Simulation summary

compound; symmetry; case; theory; remark; result
PbS2; P63mc; -; DFT-LDA; -; DOS near EF (about ±0.2 eV) 0.172 states/eV per atom
Hf₂ZrS₆; Cm; +1% axial strain in the [100] direction; DFT (PBEsol); doubtful; total (electronic + ionic) dielectric constant 37.1
NbPt₃; Pm3̄m; -; r2SCAN meta-GGA; -; "lattice constant a 3.973 angstrom; density ρ 17.95 g/cm³; average nearest-neighbor distance ⟨dNN⟩ 2.810 angstrom; avg. distance from Pt to its 12 NNs 2.810 angstrom"
MnRhPtGa; F4̄3m; in the MnRhPtAl lattice; DFT (PBEsol); without LO-TO splitting; highest-frequency Γ mode without LO–TO splitting 241 cm^-1
NaBaP; P4/nmm; -; vdW-DF3-opt2; -; orientationally averaged effective hole mass (harmonic average) 0.333 m₀
InAl₂P₂Sb; Cm; +2.4% axial strain in the [100] direction; LDA (VWN); -; theoretical Eg^dir 0.855 eV
NaAgAl2S2Te2; C2; -; HSE06 hybrid DFT; -; average volume per atom 26.5 Å^3/atom
Ti₂Cu; Fmmm; -; PBEsol+DMFT; -; "highest long-lived on-site d-electron moment in the paramagnetic (PM) phase 0.041 μB; instantaneous d-shell moment (maximum over sites) 1.671 μB; mass enhancement m*/m 1.128"